Q: What does DFT-PBEsol give for SrZr₄Te₈ in C2/m?
A: The calculated bandgap energy is 0.00 eV.

Task: estimate the DD-r2SCANH with spin-orbit coupling result for Ba3Sc2WO9 in P-3m1.
Answer: calculated bandgap energy 4.54 eV

Task: estimate the anisotropic Eliashberg theory in r2SCAN result for Ti2Ag5 in I4/mmm.
Answer: r2SCAN superconducting critical temperature from the anisotropic Eliashberg equations with any spin–orbit coupling (SOC) correction applied 0.0 K

Task: estimate the r2SCAN+rVV10 result for the (011) Cs₂BeO₂ surface in P2₁/c.
Answer: E_vac − E_VBM 2.53 eV

Task: estimate the DFT-r2SCAN result for the (001) Y₂Te₃ surface in Fddd.
Answer: surface energy σ 0.40 J m-2

Q: What does r2SCAN0 give for CdAl₄O₇ in C2/c?
A: The calculated minimum direct band gap is 6.15 eV, the calculated band gap including spin-orbit coupling is 6.15 eV, the density is 3.85 g/cm³ and the energy relative to competing phases is 22 meV/atom.

Task: estimate the DFT-HSE06 result for ErSiO in R3̄m (remark: 4f levels left out).
Answer: calculated bandgap energy 1.22 eV

Task: estimate the r2SCAN+rVV10 result for GaAl4Sb5 in I-4.
Answer: formation energy from the elements -0.23 eV atom⁻¹